Computed values

formula & case & functional & remark & result \\
\hline
TiO2 (anatase) (001) surface, clean before treatment, with O loss of 3.1 atoms/nm² compensated by 2 Cl per lost O & 1.28 nm² cell & r2SCAN+rVV10 & a rebuilt layer, which a real surface needn't reach; from a provisional projection; the starting surface has a lower form & mean ICOHP of the intact back bonds to O before the modification (lifted surface Ti bonded to 2 Cl of the added atoms) -4.18 eV; mean ICOHP of the intact back bonds to O after the modification (lifted surface Ti bonded to 2 Cl of the added atoms) -5.43 eV \\
initially bare rutile GeO2(110), after adsorbing 2.8 HF per nm² & 1.07 nm² cell & r2SCAN+rVV10 & from a provisional projection; sensitive to the slab's thickness & mean ICOHP of the intact back bonds to O before the modification (surface Ge bonded to 1 F of the added atoms) -6.25 eV; mean ICOHP of the intact back bonds to O after the modification (surface Ge bonded to 1 F of the added atoms) -5.38 eV \\